Q: What does DFT-HSE06 give for a (10-10) film of Sr2Cu3Al6 (~13 Å thick, indexed on the ordered crystal's axes, outermost Cu replaced by Au)?
A: The work function φ is 3.22 eV.

Task: estimate the DFT-PBEsol result for a (11-20)-oriented surface of BaCaIrGa in R3m (thickness t = 8.6 Å).
Answer: work function φ 2.93 eV

Q: What does rev-vdW-DF2 give for rhombohedral BaBiO3 in R-3?
A: The mean density of states in a window of roughly ±0.4 eV centred on E_F is 0.095 states/eV per atom.

Task: estimate the DFT-PBEsol result for the point defect Pt_Cu (next to 10 Cu, 3 Ni and 1 Y) in YNi3Cu9 in P-1 (1/18 substitution).
Answer: mean density of states in a window of roughly ±0.4 eV centred on E_F 0.540 states/eV per atom

Task: estimate the DFT-r2SCAN result for Hf3ZrC4 in Pm-3m.
Answer: length of lattice vector a 4.658 Å

Task: estimate the HSEsol result for ZrW2O8 in C2/m.
Answer: strong optical absorption onset E_onset at 10 μm⁻¹ 4.802 eV, reflectivity at 589 nm 11.65 %, optical constant n at 589 nm 2.036, extinction coefficient k at 589 nm 0.000, optical constant n at 193 nm 2.250 and extinction coefficient k at 193 nm 1.257

Q: What does PET-MAD-S 1.6 (machine-learned potential) give for PtPd3Se8 in C2/m (remark: doubtful: it includes the strain energy of another functional's geometry)?
A: The heat of formation is -0.34 eV atom⁻¹.

Task: estimate the HISS result for the point defect P_O in Ba2LaTaO6 in R-3 (1/18 substitution) (remark: doubtful).
Answer: calculated largest energy gap near the Fermi level 1.199 eV

Q: What does SCAN+rVV10 give for the (11-20) surface of In3Al2N4As in R3m (3.5 Å film) (remark: doubtful: it includes the strain energy of another functional's geometry)?
A: The surface formation energy is 0.93 J/m^2.

Q: What does DFT-PBEsol give for La2YScO6 in R3?
A: The calculated largest energy gap near the Fermi level is 3.834 eV and the calculated highest occupied to lowest unoccupied eigenvalue gap is 3.834 eV.

Q: What does DFT (LDA) give for the point defect Nb_Bi in eulytine (Bi4Si3O12) (1/8 substitution)?
A: The net spin magnetisation per cell is 2 μB and the max. atomic spin moment m_s is 0.844 μB.

Task: estimate the DFT-HSE06 result for the point defect Sn_Al (site 1 of 5) in Ti3Ru8Al5 in I4mm (1/10 substitution).
Answer: energy of substitution 0.78 eV

Q: What does DFT (LDA) give for a (1 0 0)-oriented surface of Cu2SiSSe2 in Cmc21 (thickness t = 11.4 Å)?
A: The calculated direct gap E_g,dir is 1.493 eV.

Q: What does MACE-MPA-0 (machine-learned potential) give for LaAg2CdIn in P4/mmm (remark: doubtful: it relaxed to a cell whose proportions differ from the given one's by over 8%)?
A: The elastic constant C11 is 50.49 GPa, the elastic constant C12 is 58.16 GPa, the elastic constant C13 is 56.60 GPa, the elastic constant C33 is 62.73 GPa, the elastic constant C44 is -4.28 GPa and the maximum zone-centre phonon frequency ω_max of the modelled cell is 157.7 cm⁻¹.

Task: estimate the DFT-r2SCAN result for a (1 0 0)-oriented surface of Cd2ZnSeTe2 in I-4m2 (thickness t = 8.8 Å).
Answer: calculated direct gap E_g,dir 1.750 eV

Q: What does DFT (LDA) give for the (001) surface of ScTi3 in Pmmn (5.2 Å film)?
A: The work function φ is 3.27 eV.

Q: What does DFT-r2SCAN give for Ir8Rh4Co4Al15Ga in R3m?
A: The length of lattice vector a is 8.359 Å and the c lattice constant is 20.51 Å.

Q: What does PBEsol+DMFT give for Pt3Ni5 in Cmmm?
A: The maximum dynamically screened moment of a d shell in the paramagnetic state is 0.348 μB and the largest equal-time local magnetic moment of any d shell is 1.067 μB.

Q: What does mBEEF give for a (100) film of MgAg2Cu (about 10 Å thick ({110} on the underlying tetragonal axes)) (remark: doubtful)?
A: The work function φ is 4.08 eV.

Q: What does DFT-r2SCAN give for CrIr2 in P-62m?
A: The mean density of states in a window of roughly ±0.4 eV centred on E_F is 0.910 states/eV per atom.

Q: What does vdW-DF-C09 give for Sn substituting for In (site 1 of 3) in Pt3In2 in P63/mmc (1 in 16) (remark: doubtful: it includes the strain energy of another functional's geometry)?
A: The energy of substitution is 0.11 eV.

Q: What does DFT (LDA) give for a sheet of TlBr in Cmcm (1 layer) (remark: doubtful: it includes the strain energy of another functional's geometry)?
A: The heat of formation is -0.85 eV atom⁻¹.

Q: What does HISS give for the neutral point defect Bi_Te (next to 2 Bi and 1 Sb) in a sheet of Bi2Sb2S3Te3 (20-atom host supercell) (remark: doubtful)?
A: The net spin magnetisation per cell is 0.500 μB and the max. atomic spin moment m_s is 0.056 μB.

Task: estimate the MACE-MPA-0 (machine-learned potential) result for V8Ni in I4/mmm (remark: without LO-TO splitting).
Answer: highest optical phonon frequency at Γ 245 cm⁻¹